DFT results

With DD-PBE0 on HSE06 geometries, we obtain for In on the Zr site (In(Zr)) in m-zirconia (charge +1, spin 1, about C1 symmetry, nucleus: In with 6 O at 2.08 to 2.34 Å, part of the defect, 2.21 Å from the atom with the most spin) (remark: a lower, rearranged state exists) an e²Qq/h of ¹¹⁵In of 130 MHz and a Voronoi atomic spin population ρ of -0.003 electrons.